At the DFT (PBEsol) level, Sc₂TiO (P6₃/mmc) shows a volume per atom of 16 Å^3/atom.